Computed values

## methylated amorphous SiO2 with 2.8 Si-CH3/nm² and 1.4 OH/nm² (model of SiOCH), reaction C-H* + RuO4 → C-(RuO4·H)* at a full inhibitor layer of butanoic acid (bound by nPrCOOH + OH* → C4H7O2* + H2O; 0.7 per nm²), lateral cell area 1.45 nm², under 10 Pa of gas
transition-state theory on r²SCAN+rVV10 results
remark: not checked against measurements; one patch of a glass that a learned potential made; the slab may have a lower form; with estimated vibrations
log10 of the frequency factor for reaction of the adsorbed molecule in s⁻¹ at 250 °C: 11.6
log k (base 10, k in s⁻¹) for the surface reaction from the adsorbed state at 250 °C: 0.4

## Cl-doped Σ3 (112)[1-10] symmetric tilt grain boundary of fcc Ir, 1.38 solute atoms/nm²
r2SCAN meta-GGA results
remark: this method missed its lab check
impurity segregation energy at its preferred segregation site, relative to its preferred site in bulk iridium (negative if bound): -1.72 eV

## bare Ru(0001), reaction Hf(MeCp)2Me(OMe) → Hf(MeCp)2(OMe)* + Me* (Hf(MeCp)2Me(OMe) = methoxo(methyl)bis(methylcyclopentadienyl)hafnium) at a full inhibitor layer of butanethiol (bound by BuSH → C4H9S* + ½ H2; 5.7 per nm²), less one molecule per cell,, 1.57 nm² cell, gas at 10 Pa
transition-state theory on rev-vdW-DF2//r²SCAN+rVV10 results
remark: not checked against measurements; a product has no bond to the surface, and might desorb; from a constrained structure, not a true saddle; the product can fall back, so it assumes a further step that takes 1 s; with estimated vibrations
log10(net TOF / s⁻¹) at 150 °C, without competing reactions: -28.7
log10(net TOF / s⁻¹) at 250 °C, without competing reactions: -24.1
log10(net TOF / s⁻¹) at 350 °C, without competing reactions: -21.5

## clean molybdenum (110) surface, bis(cyclopentadienyl)dihydridomolybdenum adsorbed on a full inhibitor layer of acetylacetone (enol) (bound by Hacac → C5H7O2* + ½ H2; 3.3 per nm²), A = 1.54 nm² per cell
transition-state theory on r²SCAN+rVV10 results
remark: not checked against measurements; with estimated vibrations
kB T² d ln k_des/dT for molecular desorption at 250 °C: 0.49 eV
log10 of the desorption prefactor of the molecularly adsorbed species in s⁻¹ at 250 °C: 17.0
150 °C rate constant for desorption as the intact molecule, as log10(k/s⁻¹): 11.1
250 °C rate constant for desorption as the intact molecule, as log10(k/s⁻¹): 12.3
350 °C rate constant for desorption as the intact molecule, as log10(k/s⁻¹): 13.0

## gas-phase reaction AlH2Me → AlH2 + Me
a collision-limit estimate on CCSD(T)//PBE0-D3(BJ) results
remark: not checked against measurements
log10 of an upper bound on the high-pressure rate constant in s⁻¹ at 200 °C: -19.9
log10 of an upper bound on the high-pressure rate constant in s⁻¹ at 300 °C: -13.3
log10 of an upper bound on the high-pressure rate constant in s⁻¹ at 400 °C: -8.7

## beta-Ga2O3, substitutional Ni impurity at the Ga site, charge -1, spin 1, on the Ga site with 6 O at a mean 2.00 Å, about Cs symmetry, nucleus: Ga with 6 O at 1.95 to 2.09 Å, 3.06 Å from the atom with the most spin, mean of 2 alike
HSE06 hybrid DFT results
remark: the isotropic part lacks core polarization
⁶⁹Ga principal hyperfine coupling constant (smallest in magnitude): -5.00 MHz
⁶⁹Ga principal hyperfine coupling constant (second largest in magnitude): -6.45 MHz
⁶⁹Ga A-tensor eigenvalue of largest magnitude: -6.65 MHz

## β-Si3N4 (P63/m), P on N's site, in its lowest form at each charge
r2SCAN meta-GGA results
remark: not checked against measurements
lowest eigenvalue of the elastic dipole tensor in charge state +2, with the Fermi level at the VBM (positive for lattice expansion): -0.9 eV
P2 (principal elastic dipole components ordered P1 ≤ P2 ≤ P3, positive = expansive), q = +2, EF = E_VBM: 29.6 eV
maximum eigenvalue of the elastic dipole tensor Pij for q = +2 and EF = E_VBM (positive = expansive): 29.6 eV

## gas-phase dissociative ionization e⁻ + Fe(acac) → Fe + acac⁺ (rearranged) + 2 e⁻, acac: acetylacetonato
B2GP-PLYP-D3(BJ)//ωB97X-D3(BJ) results
remark: not checked against measurements; a ground state's spin is unsure
thermochemical reaction threshold ΔE(0 K): 11.78 eV

## gas-phase dissociation Zr(NH2)3(NMe2) → Zr(NH2)2(NMe2) + NH2
PBE0-D3(BJ)//ωB97X-D3(BJ) results
remark: not checked against measurements
bond cleavage energy at 0 K: 4.07 eV

## gas-phase dissociation InH(OEt) → InH + OEt
PBE0-D3(BJ)//ωB97X-D3(BJ) results
remark: not checked against measurements; a structure keeps a stray imaginary mode
bond cleavage energy at 0 K: 1.73 eV

## 5-layer-thick MoS2 nanosheet stacked in the order AbA, BaB, AbA, BaB, AbA, stacking notation starts at the bottom, capitals mark anions
HSE06 on r²SCAN+rVV10 geometries results
remark: not checked against measurements
CBM energy at the K point referenced to the top-surface vacuum level: -4.219 eV
proportion of the conduction-band-edge state localised in layer 1 from the bottom: 0.00 %
proportion of the conduction-band-edge state localised in layer 2 from the bottom: 33 %
proportion of the conduction-band-edge state localised in layer 3 from the bottom: 33 %
proportion of the conduction-band-edge state localised in layer 4 from the bottom: 33 %
proportion of the conduction-band-edge state localised in layer 5 from the bottom: 0.00 %

## Cu (Fm-3m), Ge migration by the vacancy mechanism, path: the lowest for long-range travel, on Cu's site, paired with a vacancy of Cu
r2SCAN meta-GGA results
remark: a rival form or path lies close; the same calculation in PBEsol missed its lab check
migration volume (positive if pressure raises the barrier): 2.0 Å^3
strain derivative of the migration barrier for biaxial strain in the (111) plane (tensile positive), minimum over orientations: -29 meV/%
strain derivative of the migration barrier for biaxial strain in the (111) plane (tensile positive), maximum over orientations: -21 meV/%
min. dE_m/dε over orientations (uniaxial stress ∥ [100], tensile ε > 0): -56 meV/%
upper limit over orientations of the slope of hopping barrier versus tensile strain, uniaxial loading along [100]: 23 meV/%

## electron-induced heterolytic cleavage MoO2FCl → MoO2Cl⁺ + F⁻ in the gas phase
ωB97M-V//ωB97X-D3(BJ) results
remark: not checked against measurements
thermochemical reaction threshold ΔE(0 K): 11.58 eV

## LaGa6 (P4/nbm), after r2SCAN structural relaxation
r²SCAN + Boltzmann transport with a constant mean free path results
remark: not checked against measurements
Δρ⊥/ρ0 (orbital, averaged over three axes, Bλ = 100 T·nm): 4.2 %
Δρ⊥/ρ0 (orbital, averaged over three axes, Bλ = 1000 T·nm): 97 %
ordinary (orbital) longitudinal magnetoresistance averaged over three axes at a field–mean-free-path product of 100 T nm: 0.45 %
ordinary (orbital) longitudinal magnetoresistance averaged over three axes at a field–mean-free-path product of 1000 T nm: 5.7 %

## GaN, H–Ge complex (H_i–Ge_Ga), total magnetic moment 1 μB for q = +1 and 0 μB for q = 0, metastable configuration at q = 0
HSE06 hybrid DFT results
remark: one charge is never the lowest (negative U); the pair isn't bound at some charges; such barriers missed their lab check, and real ones can be far lower
classical activation energy for electron capture at charge +1, from the CC diagram: 0.00 eV
ΔEb for e⁻ capture (Marcus), initial charge state +1: 0.00 eV
classical hole capture barrier at charge 0 from the configuration coordinate diagram: 0.97 eV
nonradiative hole capture barrier in the Marcus approximation, charge state 0 before capture: 0.80 eV

## Ba3CrN3 (P6_3/m), after r2SCAN structural relaxation
r²SCAN + Boltzmann transport with a constant relaxation time results
remark: this method missed its lab check on Hall coefficients for a constant mean free path; the structure isn't fully relaxed; a component's sign depends on the scattering that is assumed; so anisotropic that a polycrystal's value can lie far from the mean; numerically unsure, as it hardly conducts in one direction
ordinary RH at 295 K (H ∥ a, low-field limit, negative if electron-like): 13.7 ×10⁻¹⁰ m³/C
295 K low-field ordinary Hall coefficient (B along c, electrons negative, holes positive): 547 ×10⁻¹⁰ m³/C
orientation-averaged normal Hall coefficient at 295 K (low field, negative for n-type conduction): 191 ×10⁻¹⁰ m³/C